First-principles data

hybrid DFT (HSE06) gives TiZr₄ScGe₄ (P4/m) a stiffness matrix element C33 of 223.5 GPa, a stiffness matrix element C44 of 110.9 GPa, a Poisson's ratio (Hill) of 0.242, a longitudinal wave velocity of the polycrystalline aggregate of 6.040 km s⁻¹, a polycrystalline transverse sound velocity of 3.526 km s⁻¹ and an elastic Debye temperature θD of 437.4 K.
DFT (r2SCAN) gives PdZr₆Se₂ (P6̄2m) a stiffness matrix element C33 of 190.3 GPa, a stiffness matrix element C44 of 67.44 GPa, a Poisson's ratio (Hill) of 0.292, a longitudinal wave velocity of the polycrystalline aggregate of 5.281 km s⁻¹, a polycrystalline transverse sound velocity of 2.861 km s⁻¹ and an elastic Debye temperature θD of 349.4 K.